When a H interstitial adjacent to a N monovacancy (H_i–V_N) in AlN (charge +1, spin 1/2, about C1 symmetry, nucleus: Al with 1 H at 1.79 Å and 3 N at 1.84 to 1.85 Å, 3.43 Å from the atom with the most spin) is calculated with PBEsol on HSE06 geometries (remark: this charge is never the stable one; the isotropic part lacks core polarization), the a_iso(²⁷Al) is 34.3 MHz and the b(²⁷Al) = (A∥ − A_iso)/2 is 4.26 MHz.
When an O vacancy (charge +1; the missing O was bonded to 1 In and 2 Zn; nearest metals Zn at 1.8 Å, In at 1.9 Å, Zn at 1.9 Å, Zn at 2.9 Å and In at 3.0 Å) in amorphous phase of In-Ga-Zn-O with 1:1:4 cation stoichiometry is calculated with LAK on r2SCAN geometries (remark: not checked against measurements; a learned potential made the glass; this form is never the stable one in HSE06), the RMS field spread σB of the whole In, Ga and H EPR hyperfine pattern about its center of gravity is 118.4 mT, the standard deviation σ of the entire In, Ga and H hyperfine pattern in ESR after removing the nucleus with the largest contribution is 2.8 mT and the spin participation number divided by the number of atoms in the cell (N ≈ 160) is 0.075.
We ran GGA-PBEsol on Si-doped polar orthorhombic HfO2 (Pca2₁) with Si on 6.25% of cation sites (ε = -1% (biaxial), (111) film, Hf30Si2O64 SQS supercell, uniform P reversal, oxygen moving across the cation planes via a Pbcm structure) (remark: not checked against measurements) and found that its switching barrier Eb is 176.1 meV per formula unit, its energy of the polarization-reversed state with respect to the starting state, for a fixed dopant arrangement is -6.8 meV per formula unit and its spontaneous polarization Ps (half the switched charge along c) is 81.1 μC/cm2.
We ran HSE on an O atom (bonded to 2 Si at 1.57 to 1.80 Å with an angle of 144°; 3.6 Å from the defect's centre; 3.1 Å into the amorphous SiO2 from the interface) at an O dangling bond (backed by one Si) (charge -1; 4.0 Å into the amorphous SiO2 from the interface) in a stack of (001)Si/SiO2 structure (remark: one small model of the interface) and found that its O IAO charge (ground state) is -0.94 e.
We ran optB88-vdW//rev-vdW-DF2 on an adlayer of MoCp on Mo(111) (cell cross-section 1.2 nm^2) (remark: not checked against measurements; a forced packing, past saturation) and found that its mean formation energy per adsorbate at 4.2 per nm², against Mo(s), CH4(g) and H2(g) is 4.39 eV and its mean formation energy per adsorbate at 5.8 per nm², against Mo(s), CH4(g) and H2(g) is 5.28 eV.
We ran optB88-vdW//rev-vdW-DF2 on CH3N(ads) on the mixed Si–Ti termination of C54-TiSi2(131) (unit cell edges a < b < c) (remark: the same calculation in rev-vdW-DF2 missed its lab check) and found that its ΔEf (vs. CH4(g), NH3(g), H2(g)) is -0.51 eV.
We ran scalar-relativistic Hartree-Fock on a neutral Rh atom interacting with a neutral Sb atom in vacuum (lowest-lying state found, central collision (b = 0), energy in the centre-of-mass frame) (remark: not checked against measurements) and found that its distance of closest approach at 3000 eV is 0.515 Å.
When gaseous AlMe(OiPr) (name: isopropoxo(methyl)aluminium) is calculated with binary-encounter-Bethe (BEB) theory on Hartree-Fock orbitals with an ωB97M-V threshold (remark: not checked against measurements), the electron-impact TICS at 8 eV is 0.203 Å², the electron-impact TICS at 10 eV is 0.636 Å², the electron-impact TICS at 12 eV is 1.05 Å², the electron-impact TICS at 15 eV is 2.37 Å², the electron-impact TICS at 20 eV is 5.80 Å² and the electron-impact TICS at 30 eV is 10.7 Å².
When the gas-phase ion-pair formation e⁻ + Mo(CO)4(NMe3) → Mo(CO)3(NMe3)⁻ + CO⁺ + e⁻ is calculated with ωB97M-V//ωB97X-D3(BJ) (remark: not checked against measurements), the thermochemical reaction threshold ΔE(0 K) is 15.13 eV.
We ran HSE on diffusion of interstitial N in tetragonal GeO2 (path: the lowest for long-range travel, charge +1) (remark: not checked against measurements) and found that its lowest principal value of the migration dipole tensor, P_saddle − ⟨P_ground⟩ with the ground state averaged over its orientations (positive when it dilates the lattice) is -16.8 eV, its second-largest eigenvalue of the migration dipole tensor P_sad − ⟨Pgs⟩, ground state averaged over its orientations, positive sign for dilation is -5.6 eV and its highest principal value of the activation elastic dipole tensor (saddle point minus orientation-averaged ground state, positive for expansion) is 17.7 eV.
When Sr-doped t-ZrO2 (P42/nmc, 6.25% cation substitution, 3.12% of O sites vacant for charge compensation, dopants filling successive cation planes normal to the polar-phase c axis) (fully relaxed Zr30Sr2O62 supercell) is calculated with r²SCAN (remark: not checked against measurements; the tetragonal cell is distorted, and is tetragonal only on average), the ε∞ (mean) is 4.93.
We ran r²SCAN on an O atom (bonded to 2 Ga and 1 Zn; 3.08 Å from the defect) at an O vacancy (charge 0; the missing O was bonded to 2 In and 1 Ga; nearest metals In at 1.7 Å, Ga at 1.7 Å, In at 1.8 Å, Zn at 3.4 Å and In at 3.8 Å) in InGaZnO4 in a low-density amorphous state at 4.75 g/cm³ (remark: not checked against measurements; a learned potential made the glass; with the core hole its sign may differ) and found that its O 1s XPS binding energy shift (initial-state approximation) referenced to the mean of all O sites in the defect-free film is 0.15 eV and its initial-state ΔBE(O 1s) vs. the same atom without the defect is 0.06 eV.